First-principles data

compound  space group  system  method  remark  result
GaN  -  (F_N–In_Ga) defect complex, lowest-energy configuration for each charge state  HSE06 hybrid DFT  not checked against measurements  relaxation volume (charge state +2, electron reservoir at the VBM) 13.2 Å3; V_rel (q = +2, E_F = CBM) 25.4 Å3; slope of defect formation energy vs. (001) biaxial tensile strain, charge state +2, Fermi level at VBM -302 meV/%; strain derivative of the defect formation energy for uniaxial stress along [100] (tensile strain positive), charge state +2, E_F at the VBM, minimum over defect orientations -118 meV/%; maximum strain derivative of the defect formation energy over orientations, uniaxial tension along [100], charge state +2, Fermi level at the VBM -95 meV/%
the reaction MoF5* + SiI3* → MoF4* + SiFI3* on Si-terminated hexagonal MoSi2(10-11)  -  -  optB88-vdW//rev-vdW-DF2  the same calculation in rev-vdW-DF2 missed its lab check; the surface itself rearranges; an adsorbate has partly split; the path's real top is probably higher; only an estimate, as no saddle converged  activation energy relative to the separately adsorbed reactants 1.59 eV
initially bare monoclinic ZrO2(-111), then modified (O replaced by 2 F: 0.8 per nm²)  -  recoil ejection of ZrF from the surface, kick along the outward normal to the group ZrF as a whole with ligands that it shared with its neighbours, which has 5 Zr-O, 1 Zr-F and 1 F-Zr bonds to the surface and whose Zr lies 1.15 Å below the highest atom, 1.33 nm² cell at 0 K  r2SCAN molecular dynamics  not checked against measurements  outward translational energy of desorbed ZrF2O (estimated, 22.27 eV recoil) 0.64 eV; outward translational energy of desorbed ZrF2O (estimated, 27.11 eV recoil) 2.99 eV; outward translational energy of desorbed ZrF2O (estimated, 29.52 eV recoil) 4.15 eV
otherwise H-covered 4H-SiC(0001) with bilayer steps  -  reaction CH3Cl(g) → CH3* + Cl* (dissociative adsorption) at two neighbouring atoms of a step's edge (bare C and bare C), 2.62 nm² cell  HSE06-D3(BJ)//r2SCAN+rVV10  r2SCAN+rVV10 missed its lab check on barriers; a higher saddle may lie on the way; a spin crossing wasn't calculated  barrier height referenced to the adsorbed state 1.37 eV; apparent barrier referenced to separated reactants 1.05 eV; ΔE‡_rev 4.04 eV; E_a,overall (largest energy increase from any state to a later one) 1.37 eV
Ti  #194  V_Ti at the I_2 basal-plane stacking fault on (0001)  r2SCAN meta-GGA  not checked against measurements; this method probably overstates the magnetism  E_seg at the site nearest the fault plane, negative for binding -0.054 eV; minimum segregation energy among sites near the fault, negative if attractive -0.083 eV
gas-phase reaction GeH(NH2)3 + NH3 → Ge(NH2)4 + H2  -  -  ωB97X-D3(BJ)  -  newly formed Ge–N bond distance in product 1 1.83 Å; Mayer bond order of the first product's new germanium–nitrogen bond 1.11; q_Hirshfeld(Ge) in product 1 0.53 e; length of the new H-H bond in the second product 0.76 Å; MBO of the newly formed H–H bond in the second product 1.00
reaction SiH2I2* → SiH2I* + I* on Si-terminated TaSi2(10-12) precovered with 3.9 N(CH3)2 per nm²  -  surface cell area 1.53 nm²  rev-vdW-DF2  this method missed its lab check on clean surfaces' barriers; the layer rearranges into a higher form than its reference, and a lower one may exist; only an estimate, as no saddle converged; it binds differently on the clean surface  TS energy shift, covered minus clean surface, gas-referenced 1.41 eV
the reaction ZrCpCl3* + Al(CH3)2Cl* → ZrCpCl2* + Al(CH3)2Cl2* on Al-terminated D023-ZrAl3(110)  -  -  optB88-vdW//rev-vdW-DF2  the same calculation in rev-vdW-DF2 missed its lab check; further bonds break past the saddle  activation energy relative to the separately adsorbed reactants 0.91 eV
InAlP2 (space group P-4m2) in which Sn replaces 3.12% of the In atoms (3.4×10²⁰ cm⁻³)  -  non-SOC calculation, ordered alloy host at its undoped r2SCAN lattice constants, periodic neutral impurity array  LAK on r2SCAN geometries  not checked against measurements; its carriers are neither clearly free nor bound  change in VBM energy due to doping, with the host atom cores as reference -0.014 eV; Bloch character retained by the valence band edge 99 %; Sn contribution to the valence band maximum 0.3 %; energy of the minority-spin valence band edge relative to the majority-spin edge 0.004 eV; doping-induced conduction band edge shift (aligned at the host cores) -0.034 eV; unfolded spectral weight of the conduction band minimum 98 %
Ta  #229  vacant Ta lattice site at the 1/2⟨111⟩ pure edge dislocation, b = 1/2⟨111⟩, ξ ∥ ⟨112⟩, (110) glide plane, defect repeated periodically every 8.0 Å along the line  DFT (PBEsol)  the same calculation in r2SCAN missed its lab check  E_b to the dislocation, positive if attractive 1.98 eV
SiO2  P41212  α-cristobalite structure, in tension along [110], other stresses relaxed  RPBE  past the first instability in r2SCAN  σ_true at 7.5% tensile strain 4.97 GPa; σ_true at 10% tensile strain 6.90 GPa; σ_true at 11.2% tensile strain 7.78 GPa; σ_true at 12.5% tensile strain 9.06 GPa; σ_true at 13.8% tensile strain 10.3 GPa; σ_true at 15% tensile strain 11.9 GPa
interstitial H near the Al2O3/Ge(001) interface  -  2.2 Å into the Ge from interface 2, the lower (001) face of Ge against Al2O3, bonded to 1 O at charge +1, bonded to 1 Ge at charge -1  HSE06 hybrid DFT  one site in one model; a metastable level; this method missed its lab check; includes rebonding  mass-weighted displacement ΔQ between charge states 0 and -1 11.2 amu^½ Å